| Compound | Symmetry | Case | Theory | Theoretical band-gap energy [eV] |
|---|---|---|---|---|
| WNiSi4 | R-3m | at 2.5 GPa | LAK | 0.00 |
| GeSi9 | No. 82 | in the unit cell of SnSi9 | HSE06@PBE | 1.22 |